First-principles data

compound; symmetry; system; theory; remark; theoretical band gap [eV]; experimental value
trigonal Au₂ScYGe₂; P3m1; +1.6% biaxial strain in the (0001) plane; MS-B86bl; -; 0.00; -
Sc3NiCu2; Cmmm; -; r2SCAN+rVV10; -; 0.00; -
AgCu5; P4/mmm; at 10 GPa; HSE06 hybrid DFT; -; 0.00; -
rhombohedral Al₅In₂As₆Sb; R3m; -2.25% biaxial strain in the (0001) plane; rev-vdW-DF2; -; 0.00; -
tetragonal Fe2B; I4/mcm; -; r2SCAN meta-GGA; -; 0.00; band gap = 0 eV (a metal, no gap)
Sn5S2Se2Te; R3m; -2.4% biaxial strain in the (10-10) plane; HSE03; doubtful: the cell's symmetry or starting geometry may have kept it from a lower structure; 0.00; -
TiCoAl2; P4/mmm; -; r2SCAN+SOC; -; 0.00; -
K3Ta2BiO9; P-3m1; -; GW (G₀W₀@HSE06); -; 3.68; -
cubic zinc telluride; -; -0.5% biaxial strain in the (001) plane; HSE06 hybrid DFT; -; 2.26; unstrained ZnTe (zinc blende, F-43m): band gap = 2.25 eV
hexagonal SnAg₅; P6̄2m; -; HSE06 hybrid DFT; -; 0.00; -
orthorhombic AuLaPbSeTe₂; Cmcm; -; HSE06 hybrid DFT; -; 1.28; -
Cu2Al; Cmmm; -; HISS; doubtful: it relaxed to a cell whose proportions differ from the given one's by over 8%; 0.00; -
trigonal Zn₂Cu₂Ca₃P₄; P3̄m1; -1.5% uniaxial strain along [0001]; WC; doubtful: the gap is so narrow that the bands may be crossed or inverted; 0.04; -
double perovskite La₂MgGeO₆; -; -; PBE0; -; 6.86; -
tetragonal Sc₄Gd; I4/mmm; -; PBEsol+U; not the ground state; 0.00; -
RbInO2; R-3m; +1.5% uniaxial strain along [0001]; HSE06 hybrid DFT; -; 3.56; -
tetragonal Lu₃Ba; P4/mmm; -; BEEF-vdW; -; 0.00; -
LiCd2GaTe4; I-42m; -; HSE06 hybrid DFT; -; 2.08; -
rhombohedral Mo₃N; R3̄c; on the lattice of Ti3N; HISS; -; 0.00; -
tetragonal HfV₃CN₃; I4mm; -; r2SCAN meta-GGA; -; 0.00; -
GeZr2C3; P3m1; -; B3PW91; -; 1.71; -
orthorhombic PdK₂F₃Cl; Amm2; -; HISS; -; 4.53; -
cubic TlLiRb₂Cl₆; Fm3̄m; on the lattice of Cs2LiTlCl6; HSEsol+SOC; -; 2.74; -
LiTlZrF6; P312; +1.5% biaxial strain in the (0001) plane; PBEsol0; -; 7.61; -
hexagonal Zr₂Se; P6₃/mmc; +0.5% biaxial strain in the (11-20) plane; DFT (PBEsol); -; 0.00; -
cubic iron disilicide; Fm3̄m; +3.6% biaxial strain in the (001) plane, other dimensions held; GW (G₀W₀@PBEsol); -; 0.00; unstrained FeSi2 (orthorhombic β, Cmce): band gap = 0.85 eV (298 K, direct)
rhombohedral Al₂Ga₃P₄As; R3m; -; r2SCAN meta-GGA; -; 1.76; -
tetragonal Al₃MgBa; I4̄m2; +2% uniaxial strain along [100]; HSE06 hybrid DFT; -; 0.00; -
orthorhombic Ni₄LaGe; Cmmm; -; HSE06 hybrid DFT; -; 0.00; -
tetragonal In₆Ni; P4/mmm; -; HISS+SOC; -; 0.00; -
trigonal Ti₂PtS₃Se₃; P3m1; -; r2SCAN meta-GGA; doubtful: the gap is so narrow that the bands may be crossed or inverted; 0.08; -
RbSnAs; R3m; -; MVS; -; 1.27; -